Simulation summary

- amorphous InGaZnO4 of low density (4.75 g/cm³), O atom (bonded to 2 Ga and 1 Zn at 1.81 to 1.93 Å), defect-free, quenched sample 4: LAK on r2SCAN geometries (remark: such values missed their lab check; a learned potential made the glass) ¹⁷O quadrupolar coupling constant C_Q 4.00 MHz
- ruthenium aluminide [Pm3̄m], N atoms dispersed at random in the lattice interstices, 6.1 defects per 100 lattice sites: LDA on PBEsol geometries electronic density of states at the Fermi energy, N(EF) 0.75 states/(eV atom)
- a-ZrO₂/a-Al₂O₃ stack, O atom (bonded to 4 Zr at 2.18 to 2.44 Å; 2.1 Å into the amorphous ZrO2 from the interface) in a stack: HSE06 (remark: one small model of the interface) IAO partial charge on O in the ground state -0.86 e
- sapphire (alumina), substitutional carbon impurity at the aluminum site (CAl), neutral, off-center C, 1 unpaired electron, defect concentration 1×10²⁰ cm⁻³, directionally averaged: r2SCAN + T-matrix and Boltzmann transport (remark: this method missed its lab check; leaves out scattering by the defect's spin or reorientation) κ_lat at room temperature with the defects modeled as pure mass disorder 38.6 W m-1 K-1, κL (300 K, defect IFC perturbation only) 32.9 W m-1 K-1
- amorphous Ga-Zn mixed oxide with a molar Ga-to-Zn ratio of 5:1, Ga atom (bonded to 4 O; 3.69 Å from the defect) at an O vacancy (charge +2; the missing O was bonded to 3 Ga; nearest metals Ga at 2.3 Å, Ga at 2.3 Å, Ga at 2.6 Å, Ga at 2.8 Å and Ga at 3.5 Å): HSE06 on r2SCAN geometries (remark: such values missed their lab check; a learned potential made the glass) ⁷¹Ga QCC (C_Q) 8.1 MHz
- B interstitial within a freestanding 2H-WSe₂ monolayer: r2SCAN+rVV10 most stable charge state for EF at midgap 0.00 e
- surface-mediated loss of the CH₃CH(CH₂)CH₃ ligand, Cu(CH₃CH(CH₂)CH₃)* → Cu* + CH₃CH(CH₂)CH₃*, on Al-terminated θ-CuAl₂(001): optB88-vdW//rev-vdW-DF2 (remark: this method puts whole depositions too far uphill; the surface itself rearranges) reaction energy with each species adsorbed separately -0.14 eV
- trimolybdenum silicide [Pm3̄n], isolated 0.46 nm thick (111) slab, 7-layer slab, Si-terminated on both sides: RPBE on rescaled r2SCAN geometries electronic density of states at the Fermi energy, N(EF) 1.01 states/(eV atom)
- clean TiN(100), reaction Ru(EtCp)2 → C14H17Ru* + H* (by C-H scission, on the surface's metal atoms; Ru(EtCp)2 = bis(ethylcyclopentadienyl)ruthenium) at a full inhibitor layer of trimethoxy(phenyl)silane (bound by SiPh(OMe)3 → SiC8H11O2* + CH3O*; 1.1 per nm²), less one molecule per cell,, slab cell with a surface area of 1.78 nm²: r2SCAN+rVV10 (remark: not checked against measurements; other bonds change too) reaction energy before product desorption, relative to the separated reactants -0.36 eV
- oxidative addition reaction Ru(CO)₄ + H₂O → RuH(OH)(CO)₄ in the gas phase: ωB97X-D3(BJ) Ru Hirshfeld charge (product) 0.28 e
- gaseous MoOBr3, name: tribromooxomolybdenum: ωB97M-V//ωB97X-D3(BJ) (remark: not checked against measurements) adiabatic ionization energy 8.58 eV, EA_v 2.89 eV, adiabatic EA 3.38 eV, vertical photodetachment energy of the anion 3.73 eV
- amorphous form of AlF₃, reaction Al* + F* + HNMe2(g) → Al(NMe2)* + HF(g) at a top Al atom (originally bonded to 5 F), A = 1.39 nm² per surface cell: ωB97M-V//r2SCAN+rVV10 (remark: not checked against measurements; one site of one small amorphous model) reaction energy of the ligand's uptake 0.87 eV